[DFT-LDA] trigonal As2Cd2Sr (P-3m1, No. 164), -0.8% strain applied along the [0001] axis: calculated direct band gap = 0.297 eV
[DFT (PBEsol)] trigonal O9Sr3Ti2Zr (P-3m1, No. 164): CBM effective mass = 0.57 mₑ
[DFT (PBEsol)] BaSr2MgP2O (I4mm): CBM effective mass = 0.32 mₑ
[r2SCAN meta-GGA] IrCo5 (P-62m): electronic density of states near the Fermi level (within about 0.2 eV) = 0.751 states/eV per atom, spin polarisation of the electronic states near the Fermi level = -65.19 %, Voigt–Reuss–Hill shear modulus = 100.0 GPa, aggregate Young's modulus Y (VRH) = 263.8 GPa, elastic stiffness c11 = 374.7 GPa, elastic stiffness c12 = 210.9 GPa
[r2SCAN meta-GGA] Mg2Al (C2/c): mean atomic volume = 20.0 Å3/atom
[HSE06+D3] trigonal Ga3SSe2 (P3m1, No. 156), +0.75% biaxial strain parallel to (0001) (remark: doubtful: the cell may not be fully relaxed): CBM effective mass = 0.21 mₑ
[r2SCAN0] monoclinic AgAlMgSe3 (Cm, No. 8): calculated direct band gap = 2.899 eV
[r2SCAN+D3(BJ)] tetragonal NO5V (P4/nmm, No. 129): mh* (harmonic average over directions) = 1.979 mₑ, median optical excitation energy = 5.465 eV